HSEsol run on Ag5Cu (space group P4/mmm) finished: density of states within about 0.4 eV of the Fermi level = 0.232 states/eV per atom
PBEsol+DMFT run on CaLaCo4As4 (space group P4/mmm), (101) surface, 7.4 Å film finished: largest lasting moment of a d shell in the paramagnet = 0.304 μB, largest instantaneous moment of a d shell = 1.415 μB, mass enhancement of the quasiparticles = 1.379
r²SCAN run on BaCuSn (space group P4/nmm), (100) surface, 9.4 Å film finished: mean distance to the nearest neighbour = 2.857 Å, distance between the film's outermost nuclei = 7.504 Å, shortest distance between two atoms = 2.577 Å
SevenNet-l3i5 (machine-learned potential) run on Nb2MoCo (space group P4/mmm) finished: lowest optical phonon at the zone centre (negative if imaginary) = 50.65 cm⁻¹
r²SCAN+SOC run on V5Mo4Rh (space group P4/mmm), (101) surface, 11.9 Å film finished: surface energy = 3.13 J/m²
GGA-PBEsol run on SrLaPt2As2 (space group P-3m1) finished: energy of formation = -1.17 eV per atom
r²SCAN+SOC run on Y2TaNbSi2 (space group P-4m2), neutral interstitial niobium (Nb_i), 24-atom supercell finished: density of states within about 0.4 eV of the Fermi level = 0.698 states/eV per atom
TPSS run on Ag4TeSeS6 (space group P1) (remark: doubtful: it includes the strain energy of another functional's geometry) finished: energy of formation = 0.07 eV per atom